DFT results

formula; case; functional; remark; shortest Ta–N distance [Å]; mean per-bond change in bond vector at large distances from the dopants [Å]
suspended 6-cation-layer-thick TiO2 membrane cut parallel to the (101) plane of anatase (I41/amd); (2×1) surface supercell, unpassivated, 1 Ta_Ti + 1 N_O per 39 Å², dopants in the top cation layer; r2SCAN+rVV10; not checked against measurements; 2.03; 0.01